Calculations on intermetallic Ti$_2$Ru$_3$Ga (P$\bar{3}$m1) with r2SCAN meta-GGA yield a nearest-neighbour bond length d(Ti–Ru) of 2.54 Å and a nearest-neighbour bond length d(Ru–Ga) of 2.61 Å.
With r2SCAN meta-GGA, we obtain for intermetallic Mg$_7$Ga (I4/mmm) a formation enthalpy of 0.0 eV/atom.
With r2SCAN meta-GGA, we obtain for intermetallic Ta$_6$VMo (I4/mmm) a nearest-neighbour bond length d(Ta–Mo) of 2.78 Å, a nearest-neighbour bond length d(Ta–V) of 2.78 Å and a NN Ta–Ta separation of 2.85 Å.
With r²SCAN+rVV10, we obtain for Ba$_3$SrCa$_2$S$_6$ (barium strontium calcium sulfide) (C2/m) a C44 of 40.8 GPa, a C55 of 40.9 GPa, a C66 of 30.2 GPa, a C15 of -11.5 GPa, a C25 of 11.5 GPa and a C35 of 0.0 GPa.